Compound  Symmetry  Functional  Remark  Mixing energy relative to CsRu₂As₂ and CsRu₂P₂ in the I4/mmm structure [meV/atom]
AsCsPRu₂  Cmcm  optB88-vdW  doubtful: it includes the strain energy of another functional's geometry  -1.319